Simulation summary

r2SCAN run on c-Si, interstitial F atom adjacent to a substitutional Pt atom, defect charge of -1 (remark: such values missed their lab check; one k-point can split like atoms by about 0.3 eV; the frozen core may make Si's shifts 10 to 20% too large) finished: initial-state ΔEB(Si 2p) w.r.t. perfect crystal (one atom at r = 3.7 Å from defect center, higher-valued of 2 site types at this r) = -0.41 eV, initial-state Si 2p ΔBE referenced to the defect-free host (1 atom, distance to defect center 3.8 Å, algebraic minimum over 2 nonequivalent sites at that distance) = -0.32 eV, initial-state ΔEB(Si 2p) w.r.t. perfect crystal (one atom at r = 3.8 Å from defect center, higher-valued of 2 site types at this r) = -0.01 eV, initial-state Si 2p BE shift vs. pristine bulk (one atom, 4.2 Å from defect center) = -0.08 eV, initial-state Si 2p core-level shift (CLS) in binding energy vs. pristine bulk, mean over 2 atoms 4.4 Å from the defect centre = -0.21 eV, initial-state Si 2p ΔBE referenced to the defect-free host (1 atom, distance to defect center 4.9 Å, algebraic minimum over 2 nonequivalent sites at that distance) = -0.56 eV